Calculated properties

## N dangling bond (backed by two Si) with added CH3 near the interface of nitrided SiO2 on Si(001), within non-crystalline SiO₂, 2.0 Å from interface no. 2
DFT (r2SCAN) results
remark: one site in one model; this method missed its lab check
C-H bond length, charge state 0: 1.070 angstrom
harmonic C-H stretch wavenumber, charge state 0: 3288 1/cm
anharmonic ν(C-H), q = 0: 3174 1/cm
harmonic C–D stretching frequency, charge state 0: 2414 1/cm
anharmonic C-D stretching frequency, charge state 0: 2352 1/cm